Calculated properties

| Formula | Symmetry | Method | Vzz at the Br nucleus [×10²¹ V/m²] | Asymmetry parameter of the electric field gradient at Br | Magnitude of the Br quadrupole coupling constant [MHz] | Frequency of the uppermost Br NQR line [MHz] |
|---|---|---|---|---|---|---|
| C12H11BrO2 | P21 | r²SCAN+rVV10 | 73.1 | 0.09 | 546 | 273 |